Calculated properties

Within MS-PBEl, SrMg2Cu2 [I4/mmm] is found to have a V/N of 22.5 Å³ per atom.
K2TeCl4I2 [I4/m] was studied in DFT (r2SCAN), where its bulk modulus B0 equals 10 GPa.
TiNb2Si2 [P4/mbm] (-2.25% biaxial strain in the (001) plane) was studied in DFT (r2SCAN), where its strain perpendicular to the (001) plane equals 1.663 %.
Na2GaI3 [C2/c] was studied in MACE-MPA-0 (machine-learned potential), where its bulk modulus B0 equals 16 GPa.
Within rMS-RPBEl, Ti3ZrO [Pm-3m] is found to have a V/N of 15.5 Å³ per atom.
Within DFT (r2SCAN), hcp ruthenium metal [P6_3/mmc] (biaxially strained by -1.6% in the (0001) plane) is found to have an a-axis length of 2.664 Å, a cell parameter along the c axis of 4.310 Å, a volumetric mass density of 12.68 g/cm3, a mean nearest-neighbour distance of 2.647 Å, a minimum distance from Ru to its nearest neighbors of 2.647 Å and a maximum distance from Ru to its first-shell neighbors of 2.664 Å. Experiment gives unstrained Ru (hcp, P63/mmc) a = 2.7, c = 4.27 Å (293 K). Experiment gives unstrained Ru (hexagonal, P63/mmc) a density of 12.4 g/cm³.
Within rev-vdW-DF2, aluminium oxybromide [Pmmn] is found to have a bulk modulus B0 of 49 GPa.
MnFe14Si [Cmmm] was studied in DFT (PBEsol), where its V/N equals 10.8 Å³ per atom.
Within PET-OMat-S (machine-learned potential), SrFeBi2O6 [R3] (+3% uniaxial strain parallel to [0001]) is found to have a V/N of 15.4 Å³ per atom.
Within vdW-DF2, InTe2 [C2/m] (remark: doubtful: this method may have relaxed the cell to another structure than the given one) is found to have a V/N of 37.8 Å³ per atom.
Within DFT (r2SCAN), Al2B6N5P3 [P3m1] is found to have an a-axis length of 2.953 Å, a cell parameter along the c axis of 19.71 Å, a volumetric mass density of 3.144 g/cm3 and a mean nearest-neighbour distance of 1.709 Å.
RbCdSbCl6 [P312] was studied in DFT (PBEsol), where its formation energy per atom equals -1.25 eV per atom.